DFT results

uncovered (111) face of palladium, surface Pd atom (bonded to H and 9 Pd; level with the adsorbate-free surface's top heavy atom; one of 2 alike) beside reacted B2H6 (split into B2H5 (on Pd) and H (on Pd)), coverage 0.95 per nm² by PBEsol ΔSCF on r2SCAN+rVV10 geometries (remark: its lab check passed, but had no case like this; other products may be lower) -> binding energy of the Pd 3d5/2 photoemission line (zero at the Fermi level, calibrated using one measured line) 335.06 eV, ΔE<sub>B</sub>(Pd 3d5/2) relative to the substrate line -0.02 eV